the gas-phase dissociative ionization e⁻ + 1,3-C4H6 → C2H3⁺ + C2H3 + 2 e⁻, parent molecule: 1,3-butadiene by ωB97M-V//ωB97X-D3(BJ) → thermochemical threshold at 0 K 13.38 eV
CW (P-6m2, no. 187), free-standing 0.85 nm diameter [2-1-10] nanowire, 16 atoms per unit cell, composition W<sub>8</sub>C<sub>8</sub> by r²SCAN (remark: this method missed its lab check on elements' work functions; magnetic here, unlike the bulk, perhaps spuriously) → workfunction ϕ 4.76 eV
Cl-for-Ru substitution at the coincidence-type interphase boundary between (110)-oriented RuAl and (0001)-oriented Ti, ground-state site, 1 solute atom / 1.26 nm², 10:18 surface-cell match, in-plane rotation 5.3°, strain in Ti -2.2% and -4.2% by r²SCAN (remark: an idealized interface, with no sites tried inside the Ti; a lower structure may exist; a lower, rearranged form isn't counted) → smallest Cl-Ti spacing around the Cl solute 2.35 Å, smallest Cl-Ru spacing around the Cl solute 2.46 Å, smallest Cl-Al spacing around the Cl solute 2.61 Å, Hirshfeld magnetic moment of the Cl solute 0.00 Bohr magnetons, Voronoi polyhedral volume of the Cl solute atom 15.2 Å3
Si(100)-p(2×2) + 3.4 Br/nm², adsorbed on the bare buckled-dimer surface, reaction 1/2 Br2(g) → Br(surface), 1.18 nm² supercell by RPBE//r2SCAN+rVV10 (remark: r2SCAN+rVV10 missed its lab check on metals) → coverage-averaged reaction energy, 0 → this coverage -1.99 eV, mean energy change of the reaction on going from 1.7 nm⁻² to this coverage -1.97 eV
bare W(110), reaction C4H9* → C4H8 + H* at a full inhibitor layer of butanethiol (bound by BuSH → C4H9* + S* + ½ H2; 2.7 per nm²), 1.48 nm² cell by r2SCAN+rVV10 → Bader net atomic charge of the reacting H at the saddle point -0.20 e
wurtzite Al<sub>0.75</sub>Sc<sub>0.25</sub>N with 8.33% Ga on the cation sublattice, (0001)-oriented film at +1% epitaxial strain, biaxial, one Al<sub>32</sub>Sc<sub>12</sub>Ga<sub>4</sub>N<sub>48</sub> special quasirandom structure, uniform switching through the hexagonal layered (h-BN-type) phase by r2SCAN+rVV10 (remark: this method missed its lab check; real films switch at far lower fields) → forward intrinsic coercive field (maximum-slope estimate from the switching path) 24.0 MV/cm, intrinsic E<sub>c</sub> from the steepest slope of the path (backward) 23.3 MV/cm
the reaction Ta(CH3)Cl4* + H* → TaCl4* + CH4* on Al-terminated Al3Ta(110) by optB88-vdW//rev-vdW-DF2 (remark: this method puts whole depositions too far uphill; the program warned about an electronic state) → ΔE<sub>r</sub> (each adsorbed species calculated separately) -1.31 eV
the reaction CCN* → C2* + N* on Si-terminated tetragonal MoSi2(112) by r2SCAN+rVV10//rev-vdW-DF2 (remark: not checked against measurements; the surface itself rearranges) → ΔE<sub>r</sub> (each adsorbed species calculated separately) 0.45 eV